Calculated properties

Task: estimate the LAK on r²SCAN geometries result for an O atom (bonded to 3 Ga at 1.87 to 1.94 Å) in amorphous GaZnO_x (Ga/Zn = 5/1) (defect-free, melt-quenched sample 8) (remark: such values missed their lab check; a learned potential made the glass).
Answer: C_Q(¹⁷O) 6.69 MHz

Q: What does LAK on r²SCAN geometries give for F-43m AlSb with [O_Sb] = 1.1×10²¹ cm⁻³ (6.25% of Sb sites) (periodic array of neutral dopants, undoped r2SCAN+rVV10 lattice, site symmetry 3m, no SOC) (remark: not checked against measurements)?
A: The calculated second-lowest majority-spin impurity band in the forbidden gap, mean energy relative to the valence band edge is 1.53 eV, the calculated lower edge of the second-lowest majority-spin in-gap impurity band relative to the valence band maximum is 1.26 eV, the calculated top of the second-lowest majority-spin impurity band in the band gap, measured from the valence-band maximum is 1.68 eV, the electron occupancy of the next-to-lowest majority-spin impurity band in the gap is 0.0 %, the fraction of the second-lowest majority-spin impurity band in the gap localized on O is 4 % and the projected weight on the oxygen dopant's neighbours of the second-lowest majority-spin impurity band in the band gap is 29 %.

Q: What does RPBE on rescaled r²SCAN geometries give for the interstitial-substitutional O-S pair (S on the Mo site) in Mo (Im-3m, No. 229) (supercell with 108 lattice sites) (remark: not checked against measurements; the interaction reaches far, so further shells and periodic images may matter)?
A: The binding energy of the lowest-energy configuration found (positive = attractive) is 1.702 eV.

Task: estimate the RPBE//rev-vdW-DF2 result for the reaction Al(Me-amd)(CH3)2* → Al(CH3)2* + Me-amd* on Al-terminated NiAl(100) (Me-amd: N,N'-dimethylacetamidinate) (remark: the barrier may be far too high, as the path may not begin at the reactant's lowest pose).
Answer: E_a from the adsorbed reactant 0.31 eV and saddle-point energy with respect to the gaseous reactant -0.73 eV

Q: What does HSE06 at r²SCAN's lattice give for a H–vacancy defect pair (H(i)–V(As)) in CuAu-I ordered InGaAs2 (In and Ga in alternate (001) planes (the real alloy is mostly random), charge +2, C2v symmetry, local vibrational mode: the highest of 3, an asymmetric In-H-In stretch) (remark: the structure may be metastable in r2SCAN; rough, as the stretch pulls hard on its neighbours)?
A: The harmonic wavenumber for a supercell of 64 lattice sites with single-k-point sampling is 925 1/cm.

Task: estimate the PBEsol + harmonic transition-state theory on rescaled r²SCAN geometries and vibrations result for B migration by the interstitial mechanism in TiAlN2 (I41/amd) (on the way B takes a site of N and pushes that atom out, in the slowest direction, along [001]) (remark: not checked against measurements; most of the impurity would be trapped at vacancies, so a measured diffusivity would be lower).
Answer: log10 of the diffusion coefficient in m²/s at 100 °C -21.4, log10 of the diffusion coefficient in m²/s at 400 °C -14.9, log10 of the diffusion coefficient in m²/s at 800 °C -11.8, activation energy for diffusion from the Arrhenius slope at 400 °C 1.09 eV and log10 D_0 (D_0 in m²/s, T = 400 °C) -6.7

Q: What does DD-PBE0 on HSE06 geometries give for Cu on the Si site (Cu(Si)) in β-SiC (3C polytype, charge -1, spin 1, about C3v symmetry, nucleus: Si with 4 C at 1.82 to 1.90 Å, 3.03 Å from the atom with the most spin, mean of 3 alike) (remark: the isotropic part lacks core polarization)?
A: The isotropic part of the ²⁹Si hyperfine tensor is -5.18 MHz and the b(²⁹Si) (A∥ = a + 2b) is -0.73 MHz.

Q: What does rev-vdW-DF2 give for an ordered monolayer of the carboxylic acid C11H5F17O2 (R-COOH → RCOO* + H*, R = 1H,1H,2H,2H-perfluorodecyl, H* on a surface anion) on bare tetragonal SrTiO3(001), SrO-ended (3.3 molecules per nm², 1 per cell) (remark: this kind of calculation missed its lab check; such changes were mostly too negative)?
A: The surface-dipole contribution to the work function change on coating (vacuum-level step, no band bending) is 3.25 eV.

Q: What does HSE06 give for a vacancy–La defect pair (V(O)–La(Hf)) in HfZrO4 (Pc, No. 7) (polar orthorhombic phase, Hf and Zr in alternate (001) planes, charge -2, spin 1/2, on the O site with 2 Hf and 1 Zr at a mean 2.11 Å, about C1 symmetry, nucleus: O with 2 Hf at 2.12 to 2.23 Å and 2 Zr at 2.17 to 2.19 Å, 2.19 Å from the atom with the most spin)?
A: The oxygen-17 hyperfine interaction tensor eigenvalue closest to zero is -1.22 MHz, the ¹⁷O principal hyperfine coupling constant (middle by magnitude) is -1.48 MHz, the ¹⁷O principal hyperfine coupling constant (largest in magnitude) is -14.8 MHz and the core contribution to the ¹⁷O Fermi contact term is 2.91 MHz.

Task: estimate the B3LYP-D4/C-PCM result for the second TS of NH3-promoted hydrolytic Si–N bond scission in aqueous Si(CH3)(NH2)2-NHSiH3 (a molecular model of SiCN) (3 further explicit waters, etchant at 1 mol/L, associative path; at this point: H transfer).
Answer: Si–N distance to the leaving group 1.762 angstrom and magnitude of the imaginary wavenumber 908 1/cm

Task: estimate the r²SCAN with HSE06 band edges result for In on the Ti site (In(Ti)) in rutile TiO2 (P42/mnm, No. 136) (remark: this method missed its lab check).
Answer: max. stable charge state q 1 e

Task: estimate the rev-vdW-DF2 result for the band of the bend of OH bonded to two Hf (the 3rd highest in wavenumber of 4 such; 2 modes per cell) at the reacting site before the step O-H* + (O)2HfCl2* → (O)3HfCl* + HCl (earlier: HfCl4 binds at O-H and loses Cl as HCl, then the grafted group loses Cl as HCl to another O-H; one surface proton had also moved) on HfO2(001) (monoclinic, hydroxylated, 7.6 bridging OH/nm²) (cell area 1.1 nm²) (remark: such values missed their lab check in r2SCAN+rVV10).
Answer: harmonic vibrational frequency (intensity-weighted average) 708 1/cm

Q: What does HSE06 give for N-on-O substitution near the SiO2/polar Al0.25Ga0.75N interfaces (interface 2 between Al0.25Ga0.75N (N face, (000-1)) and amorphous SiO2, 2.5 Å into the SiO2, 2 Si nearest neighbours) (remark: one site in one model; includes a wider rearrangement of the stack; not converged with the cell's size; this method missed its lab check)?
A: The thermodynamic charge transition level ε(+3/+2) referenced to the Al0.25Ga0.75N valence band maximum is 0.45 eV, the conduction band minimum of Al0.25Ga0.75N minus the (+3/+2) charge transition level is 3.27 eV, the (+3/+2) charge transition level above the VBM of amorphous SiO2 is 1.30 eV, the E_c − E(+3/+2), amorphous SiO2 is 6.17 eV, the thermodynamic charge transition level ε(+2/+1) referenced to the Al0.25Ga0.75N valence band maximum is 0.91 eV and the conduction band minimum of Al0.25Ga0.75N minus the (+2/+1) charge transition level is 2.81 eV.

Task: estimate the r²SCAN on HSE06 geometries result for Be on the Al site (Be(Al)) in wurtzite AlN (P63mc, No. 186) (charge 0, spin 1/2, about C3v symmetry, nucleus: Al with 4 N at 1.88 to 1.91 Å, 3.75 Å from the atom with the most spin, mean of 6 alike).
Answer: quadrupole coupling constant C_Q(²⁷Al) 2.58 MHz and spin density integrated over the atom's Voronoi cell 0.000 electrons

Task: estimate the r2SCAN result for a Zn atom (neighbours O at 1.92, 2.01 and 2.03 Å; H at 1.66 Å; nearest metal Zn at 2.94 Å; 1.66 Å from the defect) at interstitial H (charge -1; as H on metal; nearest metals Zn at 1.7 Å, Zn at 1.8 Å, Zn at 2.2 Å, Zn at 2.7 Å and Zn at 2.7 Å) in amorphous InZnO_x (In/Zn = 1/5) (remark: not checked against measurements; a learned potential made the glass; usually not the lowest form at this charge; without the cell's charged background, about 0.2 eV higher per unit of positive charge; with the core hole its sign may differ).
Answer: initial-state Zn 1s core-level binding energy shift relative to the Zn average in the defect-free film 0.39 eV and defect-induced initial-state shift in the Zn 1s binding energy of the same atom -0.39 eV

Task: estimate the PBEsol on HSE06 geometries result for a Si–Be defect pair (Si(Ga)–Be(Ga)) in β-Ga2O3 (C2/m, No. 12) (charge +1, spin 1/2, on the Ga site with 4 O at a mean 1.84 Å and the Ga site with 4 O at a mean 1.84 Å, about Cs symmetry, nucleus: Ga with 4 O at 1.83 to 1.89 Å, 4.37 Å from the atom with the most spin).
Answer: e²qQ/h for ⁶⁹Ga 18.8 MHz and spin density integrated over the atom's Voronoi cell -0.001 electrons

Task: estimate the r2SCAN result for an O atom (bonded to 3 In; 1.92 Å from the defect) at two interstitial H from a split H2 (charge 0; as one H on metal and a hydroxyl; the metals nearest to either H are In at 1.9 Å, In at 2.0 Å, In at 2.5 Å, In at 2.6 Å and In at 2.7 Å) in amorphous mixed oxide of indium, gallium and zinc in the atomic proportions 10:1:1 (remark: not checked against measurements; a learned potential made the glass; with the core hole its sign may differ).
Answer: initial-state O 1s core-level binding energy shift relative to the O average in the defect-free film -0.13 eV and defect-induced initial-state shift in the O 1s binding energy of the same atom 0.44 eV

Task: estimate the transition-state theory on CCSD(T)//PBE0-D3(BJ) result for the gas-phase reaction IrCl3 + NH3 → IrCl2(NH2) + HCl (remark: not checked against measurements; the program warned about an electronic state; a large T1 diagnostic; the products need a change of spin; the barrier from the reactants' complex may be much higher).
Answer: base-10 logarithm of the per-molecule reaction rate in s⁻¹ at 200 °C and p(co-reactant) = 100 Pa 1.5, base-10 logarithm of the per-molecule reaction rate in s⁻¹ at 300 °C and p(co-reactant) = 100 Pa 1.8 and base-10 logarithm of the per-molecule reaction rate in s⁻¹ at 400 °C and p(co-reactant) = 100 Pa 2.0

Q: What does r2SCAN give for an interstitial O2 molecule in amorphous In-Ga-Zn oxide (In:Ga:Zn = 3:2:1) (sites beside voids, averaged) (remark: a learned potential made the glass; not checked against measurements; it may sooner change its charge at most sites; a lower hop is often missed; one hop doesn't show how mobile it is; the sites that gave a value needn't be typical)?
A: The lowest E_m (single O2 hop, q = 0) is 1.82 eV.

Task: estimate the r²SCAN on r²SCAN+rVV10 geometries result for a Mo atom (in F5Mo; bonded to 5 F, and to O of the surface) of reacted MoF6 (split into F5MoO (with O from the slab, on In) and F (on In)) on surface-hydroxylated bixbyite-structured In2O3(111) bearing 3.4 bridge-bonded OH per nm² (at a coverage of 0.56/nm²) (remark: other products may be lower).
Answer: net Bader charge of the molybdenum atom in the ground state 3.03 e

Q: What does rev-vdW-DF2 give for the band of the bend of OH bonded to Si (mixed with the Si-O stretch of OH bonded to Si; one mode per cell) at the reacting site before the step O-Hf(OMe)3* → O-HfH(OMe)2* + H2C=O (earlier: Hf(OMe)4 monomer binds at O-H and loses OMe as MeOH) on α-cristobalite SiO2(101) with a single-silanol density of 4.9 nm⁻² (cell area 1.6 nm²) (remark: not checked against measurements)?
A: The infrared intensity per cell for polarization perpendicular to the surface is 50 km/mol.

Task: estimate the r2SCAN result for an O atom (bonded to 1 In, 1 Ga and 2 Zn; to 1 In, 1 Ga and 1 Zn without the defect; 3.36 Å from the defect) at interstitial H (charge -1; as H on metal; nearest metals Zn at 1.7 Å, Ga at 1.9 Å, Ga at 2.8 Å, In at 2.8 Å and Zn at 2.9 Å) in amorphous mixed oxide of indium, gallium and zinc in the atomic proportions 1:3:6 (remark: such values missed their lab check; a learned potential made the glass; usually not the lowest form at this charge).
Answer: C_Q(¹⁷O) 3.33 MHz and electric field gradient asymmetry parameter 0.46

Q: What does B3LYP-D4/C-PCM give for the aqueous cleavage of the Si-O bond of Si(OH)2-O in the ring Si(OH)2O(SiH2O)2 (a cluster model of strained SiO2) by two HF (associative route in 1 M pre-associated etchant with 3 extra explicit solvent waters) (remark: this method missed its lab check)?
A: The Gibbs free energy at 25 °C of the upper point relative to the lower point (points taken from the ωB97M-V barrier) is 50.4 kJ mol⁻¹.

Q: What does PBEsol with a finer k-mesh on r²SCAN+rVV10 geometries give for a short-circuit capacitor model of (001) Hf0.5Zr0.5O2 in the monoclinic P21/c structure, contacted on both sides by RuO2(100) with O termination (8 cation planes thick, ordered alloy, clamped to the polar phase's lattice, twofold axis a along the polar phase's long axis, rutile RuO2 strained to fit the film, abrupt single-domain model) (remark: the same calculation in HSE06 missed its lab check)?
A: The conduction band offset from the electrode Fermi level, mean of both interfaces is 2.34 eV and the hole barrier height averaged over both interfaces is 1.45 eV.

Q: What does PBEsol ΔSCF on HSE06 geometries give for an added Sb atom (bonded to 3 O at 1.92 to 1.98 Å; 3.0 Å into the amorphous SiO2 from the interface) at a Si dangling bond (backed by three O) with Sb in place of the Si (charge 0; 3.0 Å into the amorphous SiO2 from the interface) in a stack of SiO2 on (001)-oriented Si (remark: atoms' shifts narrowly missed their lab check; one small model of the interface; a final state kept from drawing electrons into an empty level)?
A: The difference of the Sb 3d binding energy from that of gaseous SbH3 (the solid's counted from the valence band maximum of Si, and the gas's from the vacuum level) is -4.70 eV.

Task: estimate the RPBE//rev-vdW-DF2 result for the surface step Ir(C2H4)* → Ir* + C2H4* on the Al/Ir-terminated (110) facet of IrAl at 5.9 AlCl/nm² precoverage (surface cell area 1.02 nm²) (remark: the layer rearranges into a higher form than its reference, and a lower one may exist; only an estimate, as no saddle converged; the clean surface's value is doubtful).
Answer: transition-state energy relative to that on the clean surface, both referenced to the gas phase -0.40 eV

Task: estimate the HSE06 result for a vacancy–Mg defect pair (V(C)–Mg(C)) in C (Fd-3m, No. 227) (charge -1, spin 3/2, about C2h symmetry, nucleus: C with 4 C at 1.53 to 1.55 Å, 2.41 Å from the atom with the most spin, mean of 4 alike, the lower in isotropic coupling's size of 2 such) (remark: the ground state is unsure).
Answer: A_iso(¹³C) 6.58 MHz, b(¹³C) (where A∥ = a + 2b) 1.22 MHz, spin density integrated over the atom's Voronoi cell 0.025 electrons, PAW-sphere s spin population of the atom 0.003 electrons and p-projected spin magnetization within the atom's PAW sphere 0.017 electrons

Task: estimate the optB86b-vdW on r²SCAN geometries result for Mg on Al's site in Ru2Al3 (I4/mmm) (the lowest of the inequivalent sites) (remark: not checked against measurements).
Answer: solution energy of Mg relative to bulk Mg and bulk Al 1.30 eV

Task: estimate the r²SCAN+rVV10//rev-vdW-DF2 result for the reaction SiH3Cl* → SiH3* + Cl* on Ni/Si-terminated NiSi(111) precovered with 0.6 iPr-dad per nm² (1.54 nm² cell, iPr-dad: 1,4-diisopropyl-1,4-diazabutadiene) (remark: the same calculation in rev-vdW-DF2 missed its lab check on clean surfaces' barriers; the saddle is mainly another motion than the bond's breaking; further bonds break past the saddle).
Answer: reverse activation barrier from the separately adsorbed products 1.72 eV and saddle-point energy with respect to the gaseous reactant -0.27 eV

Task: estimate the optB88-vdW//rev-vdW-DF2 result for CCHCHCHCHC* → CCHCHCCHC* + H* on Al/Ru-terminated RuAl(110) (remark: not checked against measurements).
Answer: reaction energy for separately adsorbed reactants and products 0.08 eV

Q: What does harmonic transition-state theory on rev-vdW-DF2 give for the reaction Ir(EtCp)(cod)* → Ir(cyclo[C(CHCH3)CHCHCHCH])(cod)* + H* on Ir(211) precovered with 5.5 H per nm² (1.82 nm² cell, cod: 1,5-cyclooctadiene) (remark: this method missed its lab check on clean surfaces' barriers; an adsorbate's ring lies on the surface, and has nearly left its metal; may be too fast, as any rise to the separated fragments isn't counted)?
A: The base-10 logarithm of the forward reaction rate constant in s⁻¹ at 200 °C is 7.0, the base-10 logarithm of the forward reaction rate constant in s⁻¹ at 300 °C is 8.0 and the base-10 logarithm of the forward reaction rate constant in s⁻¹ at 400 °C is 8.7.

Task: estimate the r²SCAN ΔSCF on r²SCAN+rVV10 geometries result for an O atom (bonded to N of the surface) of reacted O3 (split into O (on N) and O2 (on Si)) on a-Si3N4 terminated by F (4.3 nm⁻²) and NH (4.3 nm⁻²) (at a coverage of 0.86/nm²) (remark: not checked against measurements; one small patch, and a learned potential made the glass; the surface is metastable, as it has a lower form; other products may be lower).
Answer: initial-state contribution to the O 1s core-level shift relative to O bonded to O in gas-phase O3 -1.59 eV